First-principles data

| formula | symmetry | system | method | remark | result |
|---|---|---|---|---|---|
| monoclinic SnGe7Se8 | Cm | ε_biax = +2.4% in the (001) plane, all other strains zero | rVV10 | - | hole mass (harmonic mean over directions) 0.561 m_e; energy relative to the unstrained cell 7.535 meV/atom; mean in-plane stress, positive in tension 1.846 GPa |
| monoclinic zirconium titanate (ZrTiO4) | P2/c | biaxially strained by +1% in the (010) plane | DFT-r2SCAN | doubtful | hole mass (harmonic mean over directions) 1.791 m_e |
| monoclinic GeHf5N8 | Pm | - | SCAN | doubtful | hole mass (harmonic mean over directions) 2.011 m_e |
| orthorhombic Ba3HfTi2O9 | Pmm2 | biaxially strained by -0.8% in the (001) plane | WC | doubtful | hole mass (harmonic mean over directions) 1.242 m_e |
| monoclinic InAlN2 | Cm | biaxially strained by +1.6% in the (001) plane | DFT-PBEsol | - | hole mass (harmonic mean over directions) 0.450 m_e; energy relative to the unstrained cell 5.463 meV/atom; mean in-plane stress, positive in tension 4.198 GPa |
| tetragonal Zn2SSe | P-4m2 | - | DFT-PBEsol | - | hole mass (harmonic mean over directions) 0.293 m_e |
| monoclinic CSi2O6 | C2 | - | DFT (LDA) | - | hole mass (harmonic mean over directions) 2.721 m_e |
| MoSSe | P-6m2 | - | DFT (LDA) | - | hole mass (harmonic mean over directions) 0.804 m_e |
| trigonal W4S3Se3Te2 | P3m1 | - | rev-vdW-DF2 | - | hole mass (harmonic mean over directions) 0.779 m_e |
| Ba2BiTaO6 | R-3 | +2% uniaxial strain along [0001], other dimensions held | optB88-vdW | - | hole mass (harmonic mean over directions) 0.443 m_e; energy relative to the unstrained cell 3.608 meV/atom; uniaxial stress, positive in tension 3.440 GPa |
| BiNbC2 | P63mc | at 1 GPa | r2SCAN+D3(BJ)-ATM | - | hole mass (harmonic mean over directions) 0.407 m_e |
| tetragonal Cd2HfPbO6 | I4/m | - | DFT-PBE | doubtful | hole mass (harmonic mean over directions) 3.044 m_e |